1. monoclinic (P21/c) HfO2 with La on 6.25% of the cation sites and compensating vacancies on 1.56% of the O sites, clamped to the polar phase's (001) plane at +2% biaxial strain, in its own lowest orientation, one quasi-random Hf30La2O63 cell: PBEsol (remark: not checked against measurements) energy relative to the polar Pca21 film -58.7 meV per formula unit